Zn3SeS2 in Cc by derived from AMSET without the carriers' screening of phonons (r²SCAN's bands fitted to HSE06's, with spin-orbit coupling), and from the phonons' Boltzmann equation (r²SCAN) -> peak p-type ZT at 900 K with the lattice thermal conductivity scaled from 300 K 0.248
Ca3(BO3)P in P6_3/mmc by derived from AMSET without the carriers' screening of phonons (r²SCAN's bands fitted to HSE06's, with spin-orbit coupling), and from the phonons' Boltzmann equation (r²SCAN+rVV10) -> peak p-type ZT at 900 K with the lattice thermal conductivity scaled from 300 K 0.38
olivine-type Mg2GeSe4 by derived from AMSET without the carriers' screening of phonons (r²SCAN's bands fitted to HSE06's, with spin-orbit coupling), and from the phonons' Boltzmann equation (r²SCAN) -> peak p-type ZT at 900 K with the lattice thermal conductivity scaled from 300 K 0.293
lead metastannate in R-3 by derived from AMSET without the carriers' screening of phonons (r²SCAN's bands fitted to HSE06's, with spin-orbit coupling), and from the phonons' Boltzmann equation (r²SCAN+rVV10) -> peak p-type ZT at 900 K with the lattice thermal conductivity scaled from 300 K 0.2112
chalcopyrite BeSnP2 by derived from AMSET without the carriers' screening of phonons (r²SCAN's bands fitted to HSE06's, with spin-orbit coupling), and from the phonons' Boltzmann equation (r²SCAN) -> peak p-type ZT at 900 K with the lattice thermal conductivity scaled from 300 K 0.381
Cd4BeS5 in I-4 by derived from AMSET without the carriers' screening of phonons (r²SCAN's bands fitted to HSE06's, with spin-orbit coupling), and from the phonons' Boltzmann equation (r²SCAN+rVV10) -> peak p-type ZT at 900 K with the lattice thermal conductivity scaled from 300 K 0.544
Mg4TiN4 in Cmcm, temperature: 900, bands: hse06, carriers: holes, doping: 19 by derived from AMSET without the carriers' screening of phonons (r²SCAN's bands fitted to HSE06's, with spin-orbit coupling), and from the phonons' Boltzmann equation (r²SCAN) -> peak p-type ZT at 900 K with the lattice thermal conductivity scaled from 300 K 0.129
FeSi4P4 in P1 by derived from AMSET without the carriers' screening of phonons (r²SCAN's bands fitted to HSE06's, with spin-orbit coupling), and from the phonons' Boltzmann equation (r²SCAN) -> peak p-type ZT at 900 K with the lattice thermal conductivity scaled from 300 K 0.172
MgTeO4 in P2/c by derived from AMSET without the carriers' screening of phonons (r²SCAN's bands fitted to HSE06's, with spin-orbit coupling), and from the phonons' Boltzmann equation (r²SCAN+rVV10) -> peak p-type ZT at 900 K with the lattice thermal conductivity scaled from 300 K 0.0428
Cu2SnBr6 in R-3 by derived from AMSET without the carriers' screening of phonons (r²SCAN's bands fitted to HSE06's, with spin-orbit coupling), and from the phonons' Boltzmann equation (r²SCAN+rVV10) -> peak p-type ZT at 900 K with the lattice thermal conductivity scaled from 300 K 1.232
MgZn2Te3 in Cc by derived from AMSET without the carriers' screening of phonons (r²SCAN's bands fitted to HSE06's, with spin-orbit coupling), and from the phonons' Boltzmann equation (r²SCAN+rVV10) -> peak p-type ZT at 900 K with the lattice thermal conductivity scaled from 300 K 0.37
La3BiS6 in R-3 by derived from AMSET without the carriers' screening of phonons (r²SCAN's bands fitted to HSE06's, with spin-orbit coupling), and from the phonons' Boltzmann equation (r²SCAN) -> peak p-type ZT at 900 K with the lattice thermal conductivity scaled from 300 K 0.13